Cs3CeEr2S6 (C2/m) by HSE06 hybrid DFT (remark: 4f levels left out) → calculated energy gap 2.79 eV
Na3Cu(NO3)(P2O7)·3H2O (#11) by r2SCAN+U → calculated energy gap 2.80 eV
Sr3Au2In3 (Cmcm) by r2SCAN meta-GGA → calculated energy gap 0.00 eV
Mo3WTe2Se6 (#156) by HSE06 hybrid DFT → calculated energy gap 0.89 eV